Simulation summary

Formula	Symmetry	Case	Functional	Remark	Result
Hf3Si(100) slab	I4/mmm, No. 139	6.2 Å film	PET-OMAD-S (machine-learned potential)	-	γ_surf 1.65 J m-2
SnHf2MoS8	C2/m, No. 12	neutral lithium in an interstitial position, 24-atom cell	r2SCAN+SOC	-	density of states within about 0.4 eV of the Fermi energy 0.368 states/eV per atom
MgSnP	R-3m	-	PET-MAD-S 1.6 (machine-learned potential)	-	bulk modulus B_0 53 GPa
Ti2MnIn(110) slab	P4/mmm, No. 123	4.3 Å film	r2SCAN	-	γ_surf 1.78 J m-2
Mn2Pd12BiSb	I4/mmm, No. 139	-	PBEsol+DMFT	-	computed E_g 0.00 eV
Zr8C3N5	Cm	neutral Zr vacancy (site 3 of 8), 48-atom cell, from the pure elements	LDA	doubtful: it includes the strain energy of another functional's geometry	formation enthalpy 6.29 eV
TiVAl2	I4/mmm	(100) surface, 11.6 Å film	r2SCAN	-	density of states within about 0.2 eV of the Fermi energy 0.646 states/eV per atom
NbSnS2Se2	P-1, No. 2	-	HSE06+D3(BJ)	-	volume per atom 21.9 Å³/atom